At the DFT-LDA level, the (11-20) facet of GaAl2Sb3 (gallium aluminum antimonide) (space group P3m1, No. 156) (t_film = 8.8 Å) (remark: doubtful: it includes the strain energy of another functional's geometry) shows an E_surf of 0.7 J/m2.